Crystal & Space group & experiment & Method & Remark & ΔHf [eV atom⁻¹] \\
\hline
ordered Sn0.5Ge0.25Si0.25 & Pmm2, orthorhombic & - & r2SCAN-L & - & 0.1 \\
Ga3AlPSb3 & Cm, monoclinic & - & r2SCAN meta-GGA & - & -0.3 \\
SrHgAsH & P3m1, trigonal & - & revTPSS & - & -0.5 \\
InGaY4N6 & Cm & - & r2SCAN+SOC & doubtful: it includes the strain energy of another functional's geometry & -1.2 \\
argyrodite Li6PO5Cl & - & - & r2SCAN+D4 & - & -2.4 \\
NaN3 & I4/mcm, tetragonal & NaN3 (R-3m): formation enthalpy = 0.057 eV/atom (298 K) & r2SCAN+D3(BJ) & - & -0.2 \\
K2BaPtO4 & I-4m2, tetragonal & - & GGA-PBEsol & - & -1.5 \\
ZrGaAl & Pmma, orthorhombic & - & GGA-PBEsol & doubtful: it relaxed to a cell whose proportions differ from the given one's by over 8% & -0.5 \\